compound & symmetry & system & method & remark & result \\
\hline
Sc$_2$CuInO$_5$ & P3m1, #156 & - & TPSSh & doubtful: the run may have ended in a false, metastable or unconverged electronic or spin state & calculated minimum direct band gap 0.268 eV \\
Ba$_4$Ge & I4/m, #87 & - & DFT-PBEsol & - & density of electronic states g(E) within roughly 0.2 eV on either side of the Fermi level 0.885 states/eV per atom; Hill-averaged shear modulus G$_H$ 7.68 GPa; modulus of elasticity (Hill average) 19.22 GPa; elastic tensor component C$_{11}$ 15.59 GPa; elastic tensor component C$_{12}$ 9.33 GPa; elastic tensor component C$_{13}$ 8.22 GPa \\
AlSeCl$_7$ & P1, #1 & - & GW (G₀W₀@r²SCAN) & - & calculated minimum direct band gap 5.588 eV \\
Ti$_3$VS$_3$Se$_5$ & P3m1, #156 & -1.5% [1$\bar{1}$00] uniaxial strain & PBEsol+DMFT & - & maximum long-time d-shell magnetic moment in the paramagnetic phase 0.628 μB; maximum instantaneous local moment of a d shell 1.858 μB; quasi-particle mass in units of the bare band mass 1.523 \\
Ca$_3$LaNP$_2$ & Immm, #71 & - & MACE-MPA-0+D3(BJ) (machine-learned potential) & - & V/N 23.2 Å³ per atom \\
TiNbO4 (titanium niobium oxide) & I-4m2, No. 119 & on the lattice of HfNbO4 & DFT-r2SCAN & - & average nearest-neighbor distance 2.034 Å; Ti-site bond length averaged over the 6 nearest neighbours 2.078 Å \\
Ge5Te6 & R-3m & +2% biaxial strain in the (0001) plane & r²SCAN+rVV10 & - & density of electronic states g(E) within roughly 0.4 eV on either side of the Fermi level 0.466 states/eV per atom; E$_{strained}$ − E$_{unstrained}$ 4.833 meV per atom; average in-plane stress (tensile positive) 1.292 GPa \\
Fe$_4$CoNi$_3$ & P4/mmm, #123 & - & DFT-HSE06 & - & magnetic moment per atom 2.04 Bohr magnetons per atom \\
Sr$_2$AsCl & R$\bar{3}$m, #166 & - & BEEF-vdW & - & elastic tensor component C$_{13}$ 15.21 GPa; elastic tensor component C$_{33}$ 37.62 GPa; elastic tensor component C$_{44}$ 14.65 GPa; Hill-averaged Poisson ratio 0.245; longitudinal wave velocity of the polycrystalline aggregate 3.689 km/s; v$_t$ (polycrystal) 2.143 km/s \\
Y$_3$Ru$_2$Al & P4/mmm, #123 & - & DFT-PBEsol & - & E$_{form}$ -0.34 eV atom⁻¹ \\
Fe6InSb & P4/mmm & +1.2% biaxial strain in the (001) plane & DFT-r2SCAN & - & magnetic moment per atom 2.02 Bohr magnetons per atom \\
C$_2$N$_2$O$_6$S$_2$ & C2/c, #15 & at a pressure of 1.5 GPa & r²SCAN+D3(BJ)-ATM & doubtful & reciprocal of the direction-averaged inverse hole effective mass 7.363 m0 \\
Ni$_7$Ge & P$\bar{6}$m2, #187 & - & DFT-r2SCAN & doubtful & orbital moment m$_{orb}$ of the most strongly magnetic element 0.040 μB \\
Li$_4$Cu$_3$ & I4/mmm, #139 & - & DFT-r2SCAN & - & density of electronic states g(E) within roughly 0.2 eV on either side of the Fermi level 0.343 states/eV per atom \\
NbMoWSSe$_5$ & Cm, #8 & +2.4% (001) biaxial strain & r²SCAN+D3(BJ) & - & a-axis lattice constant 17.80 Å; lattice constant b 3.422 Å; lattice constant c 6.568 Å; density 6.951 g/cm^3; average nearest-neighbor distance 2.510 Å; shortest Se–neighbor distance in the first coordination shell 2.543 Å \\
ZrTiSnS6 & R3 & +1% biaxial strain in the (0001) plane & mTASK & - & calculated bandgap energy 1.23 eV \\
HfAg$_3$ & P4/nmm, #129 & - & DFT-r2SCAN & - & E$_{form}$ -0.02 eV atom⁻¹ \\
Pb$_2$CdSnS$_4$ & P4/mmm, #123 & - & DFT-PBEsol & - & density of electronic states g(E) within roughly 0.4 eV on either side of the Fermi level 0.065 states/eV per atom; energy relative to the P4mm ordering 11.99 meV per atom \\
Sc3Au2Zn2Sn2 & Cm & - & DFT-PBEsol & without LO-TO splitting & highest Γ-point phonon frequency 226 cm⁻¹ \\
CdSr$_2$O$_3$ & C2/c, #15 & - & DFT-PBEsol & - & m$_e$* 0.29 m0 \\
LuNiGa$_5$ & P4/mmm, #123 & +1.5% (001) biaxial strain & DFT-PBEsol & - & density of electronic states g(E) within roughly 0.2 eV on either side of the Fermi level 0.363 states/eV per atom; E$_{strained}$ − E$_{unstrained}$ 3.943 meV per atom; average in-plane stress (tensile positive) 2.500 GPa \\
HfAlGe & Cmcm, #63 & (001)-plane biaxial strain: +1.5%, cell clamped out of plane & SOGGA & - & density of electronic states g(E) within roughly 0.2 eV on either side of the Fermi level 0.429 states/eV per atom; E$_{strained}$ − E$_{unstrained}$ 5.614 meV per atom; average in-plane stress (tensile positive) 3.568 GPa \\
TaSe2 & Fmm2 & - & DFT (LDA) & - & density of electronic states g(E) within roughly 0.2 eV on either side of the Fermi level 0.825 states/eV per atom; average Fermi velocity 2.634 10⁵ m/s \\
Mg$_3$Nb$_2$O$_8$ & C2/m, #12 & - & DFT-r2SCAN & - & V/N 11.7 Å³ per atom \\